LAK on r2SCAN geometries run on amorphous oxide with a metal composition of In:Ga:Zn = 1:2:1, H atom (neighbours Ga at 1.58 Å (which has 3 O), Zn at 2.05 Å (4 O); nearest O at 2.40 and 2.52 Å) at interstitial H (charge -1; as H on metal; nearest metals Ga at 1.6 Å, Zn at 2.1 Å, Ga at 2.7 Å, Ga at 3.1 Å and Ga at 3.2 Å) (remark: such values missed their lab check, which had only other elements; a learned potential made the glass; usually not the lowest form at this charge; includes a lasting rearrangement of the glass) finished: electric quadrupole coupling constant C_Q of the ²H nucleus = 0.075 MHz, asymmetry parameter η of the electric field gradient tensor = 0.21
HSE06 on r2SCAN geometries run on amorphous In2O3, H atom (of a hydroxyl; nearest O at 0.997 and 1.66 Å; its O has In at 2.13 Å (which has 6 O), In at 2.29 Å (6 O), In at 2.36 Å (6 O)) at interstitial H (charge -1; as a hydroxyl; nearest metals In at 2.6 Å, In at 2.7 Å, In at 2.8 Å, In at 2.9 Å and In at 2.9 Å) (remark: such values missed their lab check, which had only other elements; a learned potential made the glass; it may ionize in a larger cell; metals trap two of the electrons, and in HSE06 such forms are almost never as stable as charge +1; includes a lasting rearrangement of the glass) finished: electric quadrupole coupling constant C_Q of the ²H nucleus = 0.204 MHz, asymmetry parameter η of the electric field gradient tensor = 0.05
HSE06 on r2SCAN geometries run on amorphous InGaZnO4, H atom (neighbours Zn at 1.65 Å (which has 3 O), In at 2.16 Å (5 O), In at 2.43 Å (5 O); nearest O at 2.62 and 2.67 Å) at an O vacancy holding two H (charge +2; as one H on metal and a hydroxyl; the missing O was bonded to 3 In and 1 Zn; nearest metals Zn at 1.7 Å, In at 2.2 Å, In at 2.3 Å, In at 2.5 Å and Zn at 3.0 Å) (remark: such values missed their lab check, which had only other elements; a learned potential made the glass) finished: electric quadrupole coupling constant C_Q of the ²H nucleus = 0.050 MHz, asymmetry parameter η of the electric field gradient tensor = 0.24
r2SCAN run on amorphous oxide with a metal composition of In:Ga:Zn = 2:1:1, H atom (neighbours Zn at 1.54 Å (which has 3 O), Ga at 2.05 Å (5 O); nearest O at 2.33 and 2.46 Å) at interstitial H (charge -1; as H on metal; nearest metals Zn at 1.5 Å, Ga at 2.1 Å, In at 2.6 Å, In at 3.2 Å and Ga at 3.5 Å) (remark: such values missed their lab check, which had only other elements; a learned potential made the glass; usually not the lowest form at this charge) finished: electric quadrupole coupling constant C_Q of the ²H nucleus = 0.076 MHz, asymmetry parameter η of the electric field gradient tensor = 0.27
LAK on r2SCAN geometries run on amorphous oxide with a metal composition of In:Ga:Zn = 4:2:3, H atom (of a hydroxyl; nearest O at 0.970 and 2.30 Å; its O has Zn at 2.02 Å (which has 4 O), In at 2.29 Å (6 O), Zn at 2.32 Å (5 O)) at interstitial H (charge +1; as a hydroxyl; nearest metals Zn at 2.3 Å, Zn at 2.6 Å, Zn at 2.7 Å, In at 2.8 Å and In at 2.8 Å) (remark: such values missed their lab check, which had only other elements; a learned potential made the glass) finished: electric quadrupole coupling constant C_Q of the ²H nucleus = 0.291 MHz, asymmetry parameter η of the electric field gradient tensor = 0.08
HSE06 on r2SCAN geometries run on amorphous In-Ga oxide (In:Ga = 1:5), H atom (of a hydroxyl; nearest O at 0.978 and 1.73 Å; its O has Ga at 1.94 Å (which has 5 O), Ga at 2.16 Å (5 O)) at interstitial H (charge -1; as a hydroxyl; nearest metals Ga at 2.6 Å, Ga at 2.6 Å, Ga at 2.7 Å, Ga at 2.8 Å and Ga at 2.8 Å) (remark: such values missed their lab check, which had only other elements; a learned potential made the glass; metals trap two of the electrons, and in HSE06 such forms are almost never as stable as charge +1; includes a lasting rearrangement of the glass) finished: electric quadrupole coupling constant C_Q of the ²H nucleus = 0.246 MHz, asymmetry parameter η of the electric field gradient tensor = 0.02
r2SCAN run on amorphous oxide with a metal composition of In:Ga:Zn = 2:2:1, H atom (of a hydroxyl; nearest O at 0.969 and 2.12 Å; its O has Zn at 2.07 Å (which has 4 O), In at 2.22 Å (5 O), In at 2.32 Å (6 O)) at interstitial H (charge -1; as a hydroxyl; nearest metals Zn at 2.4 Å, Zn at 2.5 Å, In at 2.8 Å, In at 2.9 Å and In at 2.9 Å) (remark: such values missed their lab check, which had only other elements; a learned potential made the glass; metals trap two of the electrons, and in HSE06 such forms are almost never as stable as charge +1; includes a lasting rearrangement of the glass) finished: electric quadrupole coupling constant C_Q of the ²H nucleus = 0.286 MHz, asymmetry parameter η of the electric field gradient tensor = 0.04
HSE06 on r2SCAN geometries run on amorphous indium-zinc oxide (1:1 In:Zn), H atom (neighbours In at 1.80 Å (which has 4 O), In at 2.10 Å (5 O); nearest O at 2.54 and 2.78 Å) at an O vacancy holding two H (charge 0; as two H on metals; the missing O was bonded to 2 In and 1 Zn; nearest metals Zn at 1.9 Å, In at 2.0 Å, In at 2.1 Å, In at 3.1 Å and In at 3.4 Å) (remark: such values missed their lab check, which had only other elements; a learned potential made the glass; includes a lasting rearrangement of the glass) finished: electric quadrupole coupling constant C_Q of the ²H nucleus = 0.065 MHz, asymmetry parameter η of the electric field gradient tensor = 0.08
r2SCAN run on amorphous In-Zn oxide (In:Zn = 1:3), H atom (neighbours Zn at 1.59 Å (which has 3 O), Zn at 1.88 Å (4 O); nearest O at 2.40 and 2.59 Å) at an O vacancy holding one H (charge -1; as H on metal; the missing O was bonded to 1 In and 3 Zn; nearest metals Zn at 1.5 Å, Zn at 1.7 Å, Zn at 1.8 Å, Zn at 2.6 Å and Zn at 2.9 Å) (remark: such values missed their lab check, which had only other elements; a learned potential made the glass; metals trap two of the electrons, and in HSE06 such forms are almost never as stable as charge +1) finished: electric quadrupole coupling constant C_Q of the ²H nucleus = 0.078 MHz, asymmetry parameter η of the electric field gradient tensor = 0.06
HSE06 on r2SCAN geometries run on amorphous oxide with a metal composition of In:Ga:Zn = 5:1:3, H atom (neighbours Ga at 1.66 Å (which has 4 O), In at 2.39 Å (3 O), In at 2.44 Å (5 O); nearest O at 2.61 and 2.71 Å) at an O vacancy holding two H (charge 0; as two H on metals; the missing O was bonded to 3 In and 1 Ga; nearest metals Ga at 1.9 Å, In at 2.3 Å, In at 2.3 Å, In at 2.4 Å and In at 3.5 Å) (remark: such values missed their lab check, which had only other elements; a learned potential made the glass) finished: electric quadrupole coupling constant C_Q of the ²H nucleus = 0.059 MHz, asymmetry parameter η of the electric field gradient tensor = 0.10
LAK on r2SCAN geometries run on amorphous gallium-zinc oxide (1:1 Ga:Zn), H atom (neighbours Ga at 1.57 Å (which has 3 O), Ga at 2.02 Å (4 O); nearest O at 2.21 and 2.50 Å) at an O vacancy holding one H (charge -1; as H on metal; the missing O was bonded to 3 Ga; nearest metals Ga at 1.8 Å, Ga at 1.9 Å, Ga at 2.3 Å, Zn at 3.1 Å and Zn at 3.2 Å) (remark: such values missed their lab check, which had only other elements; a learned potential made the glass; metals trap two of the electrons, and in HSE06 such forms are almost never as stable as charge +1) finished: electric quadrupole coupling constant C_Q of the ²H nucleus = 0.093 MHz, asymmetry parameter η of the electric field gradient tensor = 0.12
r2SCAN run on amorphous gallium-zinc oxide (2:1 Ga:Zn), H atom (neighbours Ga at 1.55 Å (which has 3 O); nearest O at 2.64 and 2.69 Å; H at 2.20 Å) at an O vacancy holding two H (charge 0; as two H on metals; the missing O was bonded to 3 Ga; nearest metals Ga at 1.9 Å, Ga at 2.0 Å, Ga at 2.4 Å, Ga at 3.3 Å and Ga at 3.4 Å) (remark: such values missed their lab check, which had only other elements; a learned potential made the glass) finished: electric quadrupole coupling constant C_Q of the ²H nucleus = 0.077 MHz, asymmetry parameter η of the electric field gradient tensor = 0.10
HSE06 on r2SCAN geometries run on amorphous oxide with a metal composition of In:Ga:Zn = 4:1:1, H atom (of a hydroxyl; nearest O at 0.992 and 1.68 Å; its O has Ga at 1.99 Å (which has 5 O), In at 2.23 Å (6 O)) at interstitial H (charge -1; as a hydroxyl; nearest metals Ga at 2.5 Å, In at 2.6 Å, In at 2.7 Å, Ga at 2.8 Å and In at 3.1 Å) (remark: such values missed their lab check, which had only other elements; a learned potential made the glass; metals trap two of the electrons, and in HSE06 such forms are almost never as stable as charge +1; includes a lasting rearrangement of the glass) finished: electric quadrupole coupling constant C_Q of the ²H nucleus = 0.208 MHz, asymmetry parameter η of the electric field gradient tensor = 0.03
HSE06 on r2SCAN geometries run on amorphous oxide with a metal composition of In:Ga:Zn = 3:1:2, H atom (neighbours Zn at 1.65 Å (which has 3 O), Zn at 1.72 Å (3 O); nearest O at 2.82 and 2.86 Å) at an O vacancy holding one H (charge +1; as H on metal; the missing O was bonded to 1 In, 1 Ga and 2 Zn; nearest metals Zn at 2.0 Å, Zn at 2.0 Å, In at 2.5 Å, Ga at 2.9 Å and Ga at 3.2 Å) (remark: such values missed their lab check, which had only other elements; a learned potential made the glass) finished: electric quadrupole coupling constant C_Q of the ²H nucleus = 0.048 MHz, asymmetry parameter η of the electric field gradient tensor = 0.81
HSE06 on r2SCAN geometries run on amorphous In-Ga-Zn oxide (In:Ga:Zn = 1:3:6), H atom (neighbours In at 1.73 Å (which has 4 O), Zn at 2.00 Å (4 O); nearest O at 2.29 and 2.77 Å) at an O vacancy holding one H (charge -1; as H on metal; the missing O was bonded to 1 In and 2 Zn; nearest metals Zn at 1.8 Å, In at 2.1 Å, Zn at 2.8 Å, Zn at 2.8 Å and Zn at 3.0 Å) (remark: such values missed their lab check, which had only other elements; a learned potential made the glass; it may ionize in a larger cell; metals trap two of the electrons, and in HSE06 such forms are almost never as stable as charge +1) finished: electric quadrupole coupling constant C_Q of the ²H nucleus = 0.058 MHz, asymmetry parameter η of the electric field gradient tensor = 0.20
r2SCAN run on amorphous oxide with a metal composition of In:Ga:Zn = 1:1:4, H atom (of a hydroxyl; nearest O at 0.998 and 1.59 Å; its O has Zn at 2.07 Å (which has 4 O), In at 2.22 Å (5 O)) at interstitial H (charge +1; as a hydroxyl; nearest metals Zn at 2.5 Å, In at 2.6 Å, Ga at 2.7 Å, In at 2.8 Å and Zn at 2.9 Å) (remark: such values missed their lab check, which had only other elements; a learned potential made the glass) finished: electric quadrupole coupling constant C_Q of the ²H nucleus = 0.192 MHz, asymmetry parameter η of the electric field gradient tensor = 0.09
r2SCAN run on amorphous oxide with a metal composition of In:Ga:Zn = 3:2:1, H atom (neighbours Ga at 1.81 Å (which has 4 O), In at 1.95 Å (5 O); nearest O at 2.40 and 2.47 Å) at interstitial H (charge -1; as H on metal; nearest metals Ga at 1.8 Å, In at 2.0 Å, Zn at 2.4 Å, In at 2.5 Å and Ga at 2.8 Å) (remark: such values missed their lab check, which had only other elements; a learned potential made the glass; usually not the lowest form at this charge; includes a lasting rearrangement of the glass) finished: electric quadrupole coupling constant C_Q of the ²H nucleus = 0.058 MHz, asymmetry parameter η of the electric field gradient tensor = 0.13
HSE06 on r2SCAN geometries run on amorphous oxide with a metal composition of In:Ga:Zn = 5:1:6, H atom (neighbours Zn at 1.59 Å (which has 3 O), Zn at 1.68 Å (4 O); nearest O at 2.30 and 2.51 Å) at an O vacancy holding one H (charge -1; as H on metal; the missing O was bonded to 2 In and 2 Zn; nearest metals In at 1.6 Å, In at 1.9 Å, In at 2.5 Å, Zn at 2.5 Å and Zn at 2.8 Å) (remark: such values missed their lab check, which had only other elements; a learned potential made the glass; it may ionize in a larger cell; metals trap two of the electrons, and in HSE06 such forms are almost never as stable as charge +1; includes a lasting rearrangement of the glass) finished: electric quadrupole coupling constant C_Q of the ²H nucleus = 0.072 MHz, asymmetry parameter η of the electric field gradient tensor = 0.41
HSE06 on r2SCAN geometries run on amorphous indium-zinc oxide (1:2 In:Zn), H atom (neighbours Zn at 1.68 Å (which has 3 O), Zn at 1.74 Å (4 O), In at 1.95 Å (3 O); nearest O at 2.49 and 2.65 Å) at an O vacancy holding two H (charge 0; as two H on metals; the missing O was bonded to 4 In; nearest metals In at 2.3 Å, In at 2.6 Å, In at 2.6 Å, In at 2.8 Å and Zn at 3.0 Å) (remark: such values missed their lab check, which had only other elements; a learned potential made the glass) finished: electric quadrupole coupling constant C_Q of the ²H nucleus = -0.058 MHz, asymmetry parameter η of the electric field gradient tensor = 0.21
LAK on r2SCAN geometries run on amorphous gallium-zinc oxide (5:1 Ga:Zn), H atom (of a hydroxyl; nearest O at 0.983 and 1.78 Å; its O has Ga at 1.86 Å (which has 4 O), Ga at 1.90 Å (5 O)) at interstitial H (charge +1; as a hydroxyl; nearest metals Ga at 2.4 Å, Ga at 2.6 Å, Ga at 2.6 Å, Ga at 2.8 Å and Ga at 3.4 Å) (remark: such values missed their lab check, which had only other elements; a learned potential made the glass; includes a lasting rearrangement of the glass) finished: electric quadrupole coupling constant C_Q of the ²H nucleus = 0.238 MHz, asymmetry parameter η of the electric field gradient tensor = 0.11
r2SCAN run on amorphous In-Ga-Zn oxide (In:Ga:Zn = 1:1:2), H atom (of a hydroxyl; nearest O at 0.969 and 2.40 Å; its O has Zn at 2.08 Å (which has 5 O), Zn at 2.10 Å (4 O), In at 2.35 Å (3 O)) at interstitial H (charge -1; as a hydroxyl; nearest metals Zn at 2.3 Å, Zn at 2.5 Å, Zn at 2.6 Å, In at 2.9 Å and Zn at 2.9 Å) (remark: such values missed their lab check, which had only other elements; a learned potential made the glass; it may ionize in a larger cell; metals trap two of the electrons, and in HSE06 such forms are almost never as stable as charge +1; includes a lasting rearrangement of the glass) finished: electric quadrupole coupling constant C_Q of the ²H nucleus = 0.294 MHz, asymmetry parameter η of the electric field gradient tensor = 0.03
LAK on r2SCAN geometries run on amorphous oxide with a metal composition of In:Ga:Zn = 2:1:2, H atom (of a hydroxyl; nearest O at 0.982 and 1.82 Å; its O has Zn at 2.11 Å (which has 4 O), In at 2.28 Å (5 O), In at 2.48 Å (5 O)) at interstitial H (charge +1; as a hydroxyl; nearest metals In at 2.5 Å, Zn at 2.7 Å, In at 2.8 Å, Ga at 2.9 Å and In at 3.1 Å) (remark: such values missed their lab check, which had only other elements; a learned potential made the glass) finished: electric quadrupole coupling constant C_Q of the ²H nucleus = 0.244 MHz, asymmetry parameter η of the electric field gradient tensor = 0.05
r2SCAN run on amorphous oxide with a metal composition of In:Ga:Zn = 10:1:1, H atom (neighbours In at 1.86 Å (which has 5 O), In at 2.24 Å (5 O); nearest O at 2.53 and 2.82 Å) at interstitial H (charge -1; as H on metal; nearest metals In at 1.9 Å, In at 2.2 Å, In at 2.5 Å, In at 3.4 Å and In at 3.6 Å) (remark: such values missed their lab check, which had only other elements; a learned potential made the glass; usually not the lowest form at this charge; includes a lasting rearrangement of the glass) finished: electric quadrupole coupling constant C_Q of the ²H nucleus = 0.046 MHz, asymmetry parameter η of the electric field gradient tensor = 0.20
HSE06 on r2SCAN geometries run on amorphous indium-gallium oxide (1:1 In:Ga), H atom (neighbours In at 1.78 Å (which has 4 O); nearest O at 2.69 and 2.78 Å) at an O vacancy holding two H (charge 0; as two H on metals; the missing O was bonded to 2 In and 1 Ga; nearest metals Ga at 1.9 Å, In at 2.1 Å, In at 2.2 Å, Ga at 3.6 Å and In at 3.7 Å) (remark: such values missed their lab check, which had only other elements; a learned potential made the glass) finished: electric quadrupole coupling constant C_Q of the ²H nucleus = 0.051 MHz, asymmetry parameter η of the electric field gradient tensor = 0.04
HSE06 on r2SCAN geometries run on amorphous Ga2O3, H atom (neighbours Ga at 1.54 Å (which has 3 O); nearest O at 2.57 and 2.65 Å) at interstitial H (charge -1; as H on metal; nearest metals Ga at 1.5 Å, Ga at 2.7 Å, Ga at 2.9 Å, Ga at 3.1 Å and Ga at 3.4 Å) (remark: such values missed their lab check, which had only other elements; a learned potential made the glass; usually not the lowest form at this charge) finished: electric quadrupole coupling constant C_Q of the ²H nucleus = 0.080 MHz, asymmetry parameter η of the electric field gradient tensor = 0.10
HSE06 on r2SCAN geometries run on amorphous In-Zn oxide (In:Zn = 2:1), H atom (of a hydroxyl; nearest O at 0.996 and 1.73 Å; its O has Zn at 2.05 Å (which has 4 O), In at 2.21 Å (6 O), Zn at 2.30 Å (5 O)) at interstitial H (charge +1; as a hydroxyl; nearest metals Zn at 2.4 Å, In at 2.7 Å, In at 2.7 Å, Zn at 2.8 Å and In at 2.9 Å) (remark: such values missed their lab check, which had only other elements; a learned potential made the glass; includes a lasting rearrangement of the glass) finished: electric quadrupole coupling constant C_Q of the ²H nucleus = 0.205 MHz, asymmetry parameter η of the electric field gradient tensor = 0.02
HSE06 on r2SCAN geometries run on amorphous oxide with a metal composition of In:Ga:Zn = 1:4:1, H atom (neighbours Ga at 1.58 Å (which has 4 O); nearest O at 2.69 and 2.77 Å) at an O vacancy holding one H (charge +1; as H on metal; the missing O was bonded to 1 In and 2 Ga; nearest metals Ga at 1.9 Å, In at 2.5 Å, Ga at 2.9 Å, Ga at 2.9 Å and Ga at 3.3 Å) (remark: such values missed their lab check, which had only other elements; a learned potential made the glass) finished: electric quadrupole coupling constant C_Q of the ²H nucleus = 0.074 MHz, asymmetry parameter η of the electric field gradient tensor = 0.07
HSE06 on r2SCAN geometries run on amorphous In-Zn oxide (In:Zn = 1:5), H atom (of a hydroxyl; nearest O at 0.983 and 2.01 Å; its O has Zn at 2.00 Å (which has 4 O), Zn at 2.07 Å (4 O), In at 2.22 Å (5 O)) at an O vacancy holding two H (charge +2; as one H on metal and a hydroxyl; the missing O was bonded to 1 In and 3 Zn; nearest metals Zn at 1.9 Å, Zn at 2.2 Å, In at 2.3 Å, Zn at 2.8 Å and Zn at 3.1 Å) (remark: such values missed their lab check, which had only other elements; a learned potential made the glass) finished: electric quadrupole coupling constant C_Q of the ²H nucleus = 0.242 MHz, asymmetry parameter η of the electric field gradient tensor = 0.06
HSE06 on r2SCAN geometries run on amorphous oxide with a metal composition of In:Ga:Zn = 2:1:3, H atom (neighbours Ga at 1.68 Å (which has 4 O), Zn at 1.99 Å (4 O); nearest O at 2.43 and 2.49 Å) at interstitial H (charge -1; as H on metal; nearest metals Ga at 1.7 Å, Zn at 2.0 Å, Zn at 2.4 Å, Zn at 2.8 Å and Zn at 3.2 Å) (remark: such values missed their lab check, which had only other elements; a learned potential made the glass; usually not the lowest form at this charge) finished: electric quadrupole coupling constant C_Q of the ²H nucleus = 0.045 MHz, asymmetry parameter η of the electric field gradient tensor = 0.27
r2SCAN run on amorphous oxide with a metal composition of In:Ga:Zn = 3:1:1, H atom (neighbours In at 1.80 Å (which has 5 O), In at 2.02 Å (4 O); nearest O at 2.56 and 2.85 Å) at an O vacancy holding one H (charge -1; as H on metal; the missing O was bonded to 3 In; nearest metals In at 1.8 Å, In at 1.9 Å, In at 2.1 Å, Ga at 3.5 Å and In at 3.7 Å) (remark: such values missed their lab check, which had only other elements; a learned potential made the glass; it may ionize in a larger cell; metals trap two of the electrons, and in HSE06 such forms are almost never as stable as charge +1) finished: electric quadrupole coupling constant C_Q of the ²H nucleus = 0.060 MHz, asymmetry parameter η of the electric field gradient tensor = 0.19
r2SCAN run on amorphous Ga-Zn oxide (Ga:Zn = 1:5), H atom (neighbours Zn at 1.56 Å (which has 3 O); nearest O at 2.75 and 2.85 Å) at interstitial H (charge -1; as H on metal; nearest metals Zn at 1.6 Å, Zn at 2.7 Å, Zn at 2.8 Å, Zn at 3.0 Å and Zn at 3.2 Å) (remark: such values missed their lab check, which had only other elements; a learned potential made the glass; usually not the lowest form at this charge; includes a lasting rearrangement of the glass) finished: electric quadrupole coupling constant C_Q of the ²H nucleus = 0.066 MHz, asymmetry parameter η of the electric field gradient tensor = 0.03